According to PBEsol on r²SCAN+rVV10 geometries, a short-circuited Ir(111)/wurtzite Al₀.₆₇Sc₀.₃₃N(0001)/Ir(111) capacitor (8 cation planes thick, ordered alloy with zigzag chains of the rarer cation, fcc Ir strained to fit the film, abrupt single-domain model, polarized from bottom to top, with one N moved from the film's outermost layer into the electrode at the bottom interface, one per 55 Å², neutral cell) (remark: not checked against measurements) has an energy with that N displaced into the electrode, relative to leaving it in place of 2.54 eV.
According to PBEsol with a finer k-mesh on r²SCAN+rVV10 geometries, a short-circuited Rh(111)/wurtzite Al₀.₆₇Sc₀.₃₃N(0001)/Rh(111) capacitor (8 cation planes thick, ordered alloy with zigzag chains of the rarer cation, fcc Rh strained to fit the film, abrupt single-domain model, polarized from bottom to top, with one N moved from the film's outermost layer into the electrode at the bottom interface, one per 83 Å², neutral cell) (remark: not checked against measurements) has an energy with that N displaced into the electrode, relative to leaving it in place of 2.16 eV.
At the LDA on r²SCAN+rVV10 geometries level, a shorted thin-film capacitor of wurtzite-structured Al₀.₆₇Sc₀.₃₃N(0001) with Ti-terminated TiN(111) as top and bottom electrodes (8 cation planes thick, ordered alloy with zigzag chains of the rarer cation, rock-salt TiN strained to fit the film, abrupt single-domain model, polarized from bottom to top, with one N moved from the film's outermost layer into the electrode at the bottom interface, one per 55 Å², neutral cell) (remark: not checked against measurements; the electrode is strained by up to 5.6%) shows an energy with that N displaced into the electrode, relative to leaving it in place of 8.42 eV.